DFT-r2SCAN predicts that Ho4Ga3Ge in Pmm2 has a bulk modulus of 80 GPa.